Computed values

formula	system	method	remark	result
amorphous InGaZnO4 (cooled at 270 K/ps)	O atom (bonded to 2 In and 1 Zn; 3.01 Å from the defect) at an O vacancy (charge 0; the missing O was bonded to 2 In and 1 Zn; nearest metals Zn at 1.7 Å, In at 1.8 Å, In at 2.3 Å, Ga at 3.2 Å and Ga at 3.2 Å)	HSE06 on r2SCAN geometries	such values missed their lab check; a learned potential made the glass	quadrupole coupling C_Q of ¹⁷O 6.35 MHz
amorphous In-Zn oxide (In:Zn = 1:3)	O atom (bonded to 2 In and 2 Zn; 2.10 Å from the defect) at interstitial H (charge +1; as a hydroxyl; nearest metals Zn at 2.2 Å, Zn at 2.3 Å, In at 2.7 Å, In at 2.8 Å and Zn at 2.9 Å)	r²SCAN	such values missed their lab check; a learned potential made the glass	quadrupole coupling C_Q of ¹⁷O 3.20 MHz; field-gradient asymmetry η 0.13
In-Ga-Zn oxide (amorphous, 3:1:2 metal atomic ratio)	O atom (bonded to 2 In and 2 Zn at 1.94 to 2.22 Å), sample 5, generated by quenching, no defect introduced	HSE06 on r2SCAN geometries	such values missed their lab check; a learned potential made the glass	quadrupole coupling C_Q of ¹⁷O 3.53 MHz
In-Ga-Zn oxide (amorphous, 2:1:2 metal atomic ratio)	O atom (bonded to 2 Ga and 1 Zn at 1.85 to 1.99 Å), sample 3, generated by quenching, no defect introduced	r²SCAN	such values missed their lab check; a learned potential made the glass	quadrupole coupling C_Q of ¹⁷O 3.78 MHz; field-gradient asymmetry η 0.42
In-Ga-Zn oxide (amorphous, 5:1:6 metal atomic ratio)	O atom (bonded to 2 In and 1 Zn; to 2 In and 2 Zn without the defect; 2.16 Å from the defect) at an O vacancy (charge +2; the missing O was bonded to 1 In, 1 Ga and 1 Zn; nearest metals Zn at 2.4 Å, Ga at 2.7 Å, In at 2.8 Å, Zn at 3.2 Å and Zn at 3.3 Å)	HSE06 on r2SCAN geometries	such values missed their lab check; a learned potential made the glass	quadrupole coupling C_Q of ¹⁷O 4.71 MHz
In-Ga-Zn oxide (amorphous, 2:1:1 metal atomic ratio)	O atom (bonded to 3 In and 1 Zn; 3.80 Å from the defect) at interstitial H (charge -1; as H on metal; nearest metals Zn at 1.7 Å, In at 2.0 Å, Ga at 2.7 Å, In at 3.2 Å and In at 3.3 Å)	HSE06 on r2SCAN geometries	such values missed their lab check; a learned potential made the glass; usually not the lowest form at this charge	quadrupole coupling C_Q of ¹⁷O -2.50 MHz
Ga-Zn-O in the amorphous phase (Ga:Zn at. ratio 1:5)	O atom (bonded to 1 Ga and 2 Zn; 2.84 Å from the defect) at interstitial H (charge -1; as H on metal; nearest metals Ga at 1.6 Å, Zn at 2.0 Å, Zn at 2.8 Å, Zn at 2.9 Å and Zn at 3.1 Å)	HSE06 on r2SCAN geometries	such values missed their lab check; a learned potential made the glass; usually not the lowest form at this charge; includes a lasting rearrangement of the glass	quadrupole coupling C_Q of ¹⁷O 3.40 MHz
amorphous In-Ga-Zn oxide (In:Ga:Zn = 1:2:1)	O atom (bonded to 2 In and 1 Ga; 3.89 Å from the defect) at interstitial H (charge -1; as a hydroxyl; nearest metals Zn at 2.3 Å, Zn at 2.4 Å, Ga at 2.5 Å, In at 2.7 Å and In at 3.0 Å)	HSE06 on r2SCAN geometries	such values missed their lab check; a learned potential made the glass; metals trap two of the electrons, and in HSE06 such forms are almost never as stable as charge +1	quadrupole coupling C_Q of ¹⁷O 4.08 MHz
amorphous In2O3	O atom (bonded to 4 In; 3.14 Å from the defect) at interstitial H (charge -1; as a hydroxyl; nearest metals In at 2.2 Å, In at 2.4 Å, In at 2.5 Å, In at 3.0 Å and In at 3.4 Å)	r²SCAN	such values missed their lab check; a learned potential made the glass; it may ionize in a larger cell; metals trap two of the electrons, and in HSE06 such forms are almost never as stable as charge +1	quadrupole coupling C_Q of ¹⁷O -3.28 MHz; field-gradient asymmetry η 0.26
amorphous In-Ga-Zn oxide (In:Ga:Zn = 4:1:1)	O atom (bonded to 4 In; 3.60 Å from the defect) at an O vacancy (charge 0; the missing O was bonded to 3 In and 1 Zn; nearest metals In at 1.9 Å, In at 2.0 Å, In at 2.4 Å, Zn at 2.7 Å and Ga at 3.6 Å)	r²SCAN	such values missed their lab check; a learned potential made the glass; it may ionize in a larger cell	quadrupole coupling C_Q of ¹⁷O 0.89 MHz; field-gradient asymmetry η 0.65
In-Zn-O in the amorphous phase (In:Zn at. ratio 1:1)	O atom (neighbours In at 2.05 Å (which has 5 O), In at 2.09 Å (5 O), In at 2.18 Å (6 O); 2.54 Å from the defect) at an O vacancy (charge 0; the missing O was bonded to 4 In; nearest metals In at 1.9 Å, In at 2.1 Å, In at 2.2 Å, In at 2.4 Å and Zn at 3.5 Å)	LAK on r2SCAN geometries	such values missed their lab check; a learned potential made the glass; it may ionize in a larger cell	quadrupole coupling C_Q of ¹⁷O -3.28 MHz; field-gradient asymmetry η 0.37
In-Ga-Zn oxide (amorphous, 3:1:1 metal atomic ratio)	O atom (bonded to 2 In and 1 Ga; 2.93 Å from the defect) at an O vacancy (charge +2; the missing O was bonded to 2 In and 1 Zn; nearest metals In at 2.6 Å, In at 2.6 Å, Zn at 2.9 Å, Ga at 3.1 Å and In at 3.5 Å)	HSE06 on r2SCAN geometries	such values missed their lab check; a learned potential made the glass; includes a lasting rearrangement of the glass	quadrupole coupling C_Q of ¹⁷O 5.02 MHz
In-Ga-O in the amorphous phase (In:Ga at. ratio 1:1)	O atom (bonded to 3 In and 1 Ga at 1.95 to 2.39 Å), sample 2, generated by quenching, no defect introduced	r²SCAN	such values missed their lab check; a learned potential made the glass	quadrupole coupling C_Q of ¹⁷O 3.00 MHz; field-gradient asymmetry η 0.85
amorphous In-Ga-Zn oxide (In:Ga:Zn = 1:1:4)	O atom (bonded to 1 In, 1 Ga and 1 Zn at 1.87 to 2.15 Å), defect-free, quenched sample 1	LAK on r2SCAN geometries	such values missed their lab check; a learned potential made the glass	quadrupole coupling C_Q of ¹⁷O 4.86 MHz
Ga-Zn-O in the amorphous phase (Ga:Zn at. ratio 1:1)	O atom (bonded to 2 Ga and 1 Zn; 3.82 Å from the defect) at interstitial H (charge -1; as a hydroxyl; nearest metals Ga at 2.4 Å, Zn at 2.4 Å, Ga at 2.7 Å, Ga at 2.8 Å and Ga at 2.8 Å)	HSE06 on r2SCAN geometries	such values missed their lab check; a learned potential made the glass; metals trap two of the electrons, and in HSE06 such forms are almost never as stable as charge +1; includes a lasting rearrangement of the glass	quadrupole coupling C_Q of ¹⁷O 3.97 MHz
In-Zn-O in the amorphous phase (In:Zn at. ratio 1:2)	O atom (bonded to 2 In and 2 Zn at 2.02 to 2.19 Å), sample 1, generated by quenching, no defect introduced	r²SCAN	such values missed their lab check; a learned potential made the glass	quadrupole coupling C_Q of ¹⁷O 1.95 MHz; field-gradient asymmetry η 0.60